Calculated properties

formula, system, theory, remark, result
a C dangling bond (backed by three Si) near the interface of SiO2 on the polar faces of 4H-SiC, "0.8 Å into the 4H-SiC from interface 2, the C face, (000-1), of 4H-SiC against SiO2, total charge 0, reaction: C-H + HF → C-F + H2", r2SCAN+rVV10, one path at one site in one model; an end point may not be fully relaxed; not checked against measurements, relative energy of the transition structure (zero: neutral passivated defect alone + gaseous HF) 4.59 eV; product-state energy referenced to the isolated neutral passivated defect and gaseous HF 1.73 eV; ΔE_rxn (separated reactants → separated products) 1.77 eV
"As dangling bond (back-bonds to one As, one Ga and one In) near Al2O3 on In0.5Ga0.5As(001) with an As-terminated surface", "1.4 Å into the In0.5Ga0.5As from interface 2, the lower As-terminated (001) face of In0.5Ga0.5As against Al2O3, total charge 0, reaction: among the atoms of As-H + HF, a step that breaks As-H, As-H and Al-F and forms As-F and H-H", RPBE, "one path at one site in one model; a more direct path may be much lower; more than one step, with one saddle converged; no saddle lies above both ends; not checked against measurements", relative energy of the transition structure (zero: neutral passivated defect alone + gaseous HF) 0.85 eV